Calculated properties

Task: estimate the r²SCAN result for CuS₄V₂ (#44) (at a pressure of 20 GPa).
Answer: average DOS within approximately ±0.2 eV of the Fermi level 0.572 states/eV per atom

Task: estimate the HSE06 result for RhTi₃ (#223).
Answer: average DOS within approximately ±0.2 eV of the Fermi level 1.004 states/eV per atom

Q: What does LDA give for Ti2Mo2Pt (I4/mmm)?
A: The average DOS within approximately ±0.2 eV of the Fermi level is 0.588 states/eV per atom.

Task: estimate the HISS result for Rh₃Ru (#221) (in the unit cell of Rh₃Co).
Answer: average DOS within approximately ±0.2 eV of the Fermi level 0.792 states/eV per atom and average Fermi velocity 6.650 10⁵ m/s

Task: estimate the GGA-PBEsol result for AuCuMg₂ (#123).
Answer: average DOS within approximately ±0.2 eV of the Fermi level 0.290 states/eV per atom, average Fermi velocity 11.18 10⁵ m/s, Voigt–Reuss–Hill shear modulus 34.22 GPa, Hill-averaged Young's modulus 90.58 GPa, elastic stiffness coefficient c11 147.3 GPa and elastic stiffness coefficient c12 28.08 GPa

Q: What does r2SCAN+rVV10 give for Mo₃Zn (#223) (remark: doubtful: the average over energy may be far from the value at the Fermi level itself, and can even change the other way)?
A: The average DOS within approximately ±0.2 eV of the Fermi level is 0.609 states/eV per atom.

Task: estimate the r²SCAN result for Sc2PBi (P63/mmc).
Answer: average DOS within approximately ±0.2 eV of the Fermi level 0.428 states/eV per atom

Task: estimate the HISS result for GeLaZn (#129).
Answer: average DOS within approximately ±0.2 eV of the Fermi level 0.765 states/eV per atom

Task: estimate the HSE06 result for TaPt3 (Pm-3m).
Answer: average DOS within approximately ±0.2 eV of the Fermi level 0.965 states/eV per atom and average Fermi velocity 3.183 10⁵ m/s

Q: What does HISS give for NbTi3C2N2 (I4/mmm) (on the lattice of HfTi3C2N2)?
A: The average DOS within approximately ±0.2 eV of the Fermi level is 0.256 states/eV per atom.

Q: What does optB86b-vdW give for Hf₂Si₂TiZr (#42)?
A: The average DOS within approximately ±0.2 eV of the Fermi level is 0.489 states/eV per atom.

Q: What does r²SCAN give for BaGaNi (#187)?
A: The average DOS within approximately ±0.2 eV of the Fermi level is 0.988 states/eV per atom, the average Fermi velocity is 3.395 10⁵ m/s, the unscreened plasma energy averaged over polarisation directions is 4.125 eV, the free-carrier plasma energy in the ab plane is 4.666 eV, the ω_p ∥ c is 2.736 eV and the orientation-averaged ρλ product is 12.05 10⁻¹⁶ Ω m².

Task: estimate the r²SCAN result for Ge₄Pb₃Si (#38).
Answer: average DOS within approximately ±0.2 eV of the Fermi level 0.144 states/eV per atom

Q: What does r2SCAN-L give for AgCu₄Zr (#216)?
A: The average DOS within approximately ±0.2 eV of the Fermi level is 0.547 states/eV per atom.

Task: estimate the rVV10 result for ordered SnS₁.₅Te₀.₅ (#6).
Answer: average DOS within approximately ±0.2 eV of the Fermi level 0.230 states/eV per atom

Task: estimate the BEEF-vdW result for Pd2AuIn3 (P-3m1).
Answer: average DOS within approximately ±0.2 eV of the Fermi level 0.275 states/eV per atom

Task: estimate the HSE06 result for Ga₂Ir₃Sr (#191) (remark: doubtful).
Answer: average DOS within approximately ±0.2 eV of the Fermi level 0.508 states/eV per atom

Q: What does mBEEF give for YCo2SiSb (I4mm)?
A: The average DOS within approximately ±0.2 eV of the Fermi level is 0.459 states/eV per atom, the spin polarization near the Fermi level is 8.79 % and the maximum local spin moment is 0.792 Bohr magnetons.

Task: estimate the LDA result for Co₂GeLi (#225).
Answer: average DOS within approximately ±0.2 eV of the Fermi level 0.551 states/eV per atom, average Fermi velocity 3.942 10⁵ m/s, Voigt–Reuss–Hill shear modulus 112.7 GPa, Hill-averaged Young's modulus 283.0 GPa, elastic stiffness coefficient c11 301.9 GPa and elastic stiffness coefficient c12 138.3 GPa

Task: estimate the HSE06 result for C15 NbCr2 (Fd-3m) (+2.4% uniaxial strain along [110]) (remark: doubtful: this method may have relaxed the cell to another structure than the given one).
Answer: average DOS within approximately ±0.2 eV of the Fermi level 0.425 states/eV per atom, E(ε) − E(0) -10.17 meV/atom and longitudinal stress in uniaxial tension (+) or compression (−) -6.824 GPa

Task: estimate the r²SCAN result for Mg₅Y (#65) (sheared by +2.4% between the [001] and [100] axes).
Answer: average DOS within approximately ±0.2 eV of the Fermi level 0.547 states/eV per atom, E(ε) − E(0) 1.439 meV/atom and τ 0.803 GPa

Q: What does vdW-DF-cx give for SrAu2Zn (R-3m) (on the lattice of SrRh2Zn)?
A: The average DOS within approximately ±0.2 eV of the Fermi level is 0.388 states/eV per atom and the average Fermi velocity is 7.917 10⁵ m/s.

Task: estimate the GGA-PBEsol result for OSc₆ (#162) (at a pressure of 0.5 GPa).
Answer: average DOS within approximately ±0.2 eV of the Fermi level 1.467 states/eV per atom

Q: What does HISS give for C₂SeTeZr₄ (#187)?
A: The average DOS within approximately ±0.2 eV of the Fermi level is 0.175 states/eV per atom.